Computed values

Y2IrRh (P4/mmm) / r²SCAN / lattice parameter along the a axis 4.861 Å / unit-cell parameter c 3.375 Å
Ba2 Cl2 O2 Zn1 (C2/m) / r²SCAN / lattice parameter along the a axis 11.62 Å / cell parameter along the b axis 4.164 Å / unit-cell parameter c 7.863 Å
Ga1 In3 Pd4 Sr2 (P-4m2), Ca on the Sr site, 1 out of 8 / r²SCAN / lattice parameter along the a axis 4.732 Å / unit-cell parameter c 10.09 Å / avg. dopant–NN distance (18 neighbors) 3.537 Å / ΔV_atom/V_atom -0.539 %
Br1 O4 Y3 (Cmcm), I on the Br site, 25% I doping / HSE / lattice parameter along the a axis 4.076 Å / cell parameter along the b axis 11.74 Å / unit-cell parameter c 11.60 Å / avg. dopant–NN distance (24 neighbors) 3.616 Å / ΔV_atom/V_atom 0.800 %
Ga1 Hg1 Sb1 Te1 (R3m), Se on the Te site, 12.5% Se doping / r²SCAN / lattice parameter along the a axis 4.441 Å / unit-cell parameter c 22.19 Å / avg. dopant–NN distance (4 neighbors) 2.682 Å / ΔV_atom/V_atom -1.084 %
Al5 Ga3 N4 P4 (Pm), Ge on the Ga site (next to 3 N and 1 P), 1 out of 6 / r²SCAN / lattice parameter along the a axis 6.343 Å / cell parameter along the b axis 3.474 Å / unit-cell parameter c 11.25 Å / avg. dopant–NN distance (4 neighbors) 2.333 Å / ΔV_atom/V_atom 1.808 %
As3 Ge2 Mg2 P1 (C2) / HSE / lattice parameter along the a axis 12.41 Å / cell parameter along the b axis 5.921 Å / unit-cell parameter c 5.880 Å / theoretical density 3.905 g/cm^3 / average nearest-neighbor distance ⟨dNN⟩ 2.425 Å / conventional unit cell angle β 117.8 °
PdAl (P213), Co substituting for Al, 1 in 16 / r²SCAN / lattice parameter along the a axis 4.862 Å / avg. dopant–NN distance (7 neighbors) 2.640 Å / ΔV_atom/V_atom -0.173 %